AgPF4 (P4/mmm, tetragonal) | RPA@r2SCAN | E_form: -1.24 eV per atom
Al2In2P3As (R3m, rhombohedral), +2% uniaxial strain along [0001] | GFN1-xTB (tight binding) | volume per atom: 23.9 Å3/atom
BeGeAs2 (I-42d, tetragonal) | HISS | calculated band gap E_g: 1.56 eV
ScZr2Zn (I-4m2) | vdW-DF (remark: doubtful: it includes the strain energy of another functional's geometry) | E_form: -0.14 eV per atom
VAg2PO6 (C2/m, monoclinic), at 4 GPa | r2SCAN-L | calculated band gap E_g: 1.80 eV
HfAg2LiNaS4 (P-42m, tetragonal) | PBEsol | ε_∞ (isotropic average): 4.542 | orientationally averaged refractive index in the long-wavelength limit: 2.131 | extraordinary minus ordinary refractive index: -0.220
Ag10InSn (C2/m) | HSE06 | volume per atom: 18.5 Å3/atom
Ta3V (Cmcm) | MVS | DOS within ~0.2 eV of E_F: 1.318 states/eV per atom
Ga3AlCaO7 (P1, triclinic), +1% uniaxial strain along [010] | r²SCAN (remark: without LO-TO splitting) | maximum zone-center phonon frequency (no LO-TO splitting): 878 1/cm
Hf4RhIn (P4/mmm), +2.4% biaxial strain in the (001) plane, other dimensions held | HSE06 | calculated band gap E_g: 0.00 eV
BaHgSbH (P4/nmm), on the lattice of BaHgAsH | PBEsol | DOS within ~0.2 eV of E_F: 0.132 states/eV per atom
Al4InN4As (R3m, rhombohedral) | r²SCAN | min. optical phonon freq. at Γ (imag. as negative): 71.06 1/cm
NiRuHfSi2 (I-4m2, tetragonal) | vdW-DF-C09 | DOS within ~0.2 eV of E_F: 0.455 states/eV per atom
Co2MoTi (Cmmm, orthorhombic) | MACE-MPA-0 (machine-learned potential) | min. optical phonon freq. at Γ (imag. as negative): 63.95 1/cm
Bi4SnSe7 (P-3m1, trigonal), on the lattice of SnBi4S7 | rVV10 | min. optical phonon freq. at Γ (imag. as negative): 28.25 1/cm
Al2PSb (R3m, rhombohedral) | MACE-MPA-0+D3(BJ) (machine-learned potential) (remark: without LO-TO splitting) | maximum zone-center phonon frequency (no LO-TO splitting): 432 1/cm
Al2GaInN4 (I-4, tetragonal), -1.5% biaxial strain in the (001) plane | PBEsol | calculated band gap E_g: 2.06 eV
SrNaAt3 (P63/mmc, hexagonal), at 3 GPa | r²SCAN | a: 8.325 Å | unit-cell edge length c: 7.348 Å | crystal density: 5.577 g/cm³ | mean NN distance: 3.409 Å | mean Sr-site bond distance (CN = 8): 3.333 Å
AlO (Imm2, orthorhombic) | r²SCAN | calculated band gap E_g: 2.53 eV
NaHClBr (Cm, monoclinic) | AM05 (remark: without LO-TO splitting) | maximum zone-center phonon frequency (no LO-TO splitting): 1331 1/cm
V4FeMo3 (Fmmm) | HSE06 | calculated band gap E_g: 0.00 eV
Hg2Zn3S5 (R3m) | PBEsol (remark: without LO-TO splitting) | maximum zone-center phonon frequency (no LO-TO splitting): 334 1/cm
Cr2WNb (Fm-3m, cubic) | LDA | bulk modulus B: 276 GPa
TaNbV (Imma) | PET-OMAD-S (machine-learned potential) | E_form: 0.07 eV per atom
HfSiGe2O8 (C2/m, monoclinic) | PET-OMAD-S (machine-learned potential) | bulk modulus B: 234 GPa
Pb2GeSi7 (Imm2, orthorhombic) | PET-OMat-S (machine-learned potential) | E_form: 0.24 eV per atom
Cd2YbSb2 (P-3m1, trigonal) | LDA | DOS within ~0.2 eV of E_F: 1.516 states/eV per atom
Al5Cu (Pmmm, orthorhombic), on the lattice of AgAl5 | mBEEF | DOS within ~0.2 eV of E_F: 0.341 states/eV per atom
CrGe2 (I4/mmm, tetragonal) | PBEsol | calculated band gap E_g: 0.00 eV
SnGeSi2O8 (C2/m, monoclinic) | v2-sregTM | directionally averaged hole effective mass (harmonic mean): 1.331 mₑ
In3Au2Sb (P-4m2, tetragonal) | r²SCAN | crystal density: 9.724 g/cm³ | mean NN distance: 2.868 Å | a: 4.698 Å | unit-cell edge length c: 6.655 Å | mean Sb-site bond distance (CN = 4): 2.911 Å
PdCoTi2La (I4mm, tetragonal) | HSE06 | volume per atom: 19.1 Å3/atom